Simulation summary

Formula & Symmetry & Theory & ΔE(VB1–VB2) [eV] \\
\hline
rhombohedral NaSbSeS & R3m & r²SCAN & 1.08 \\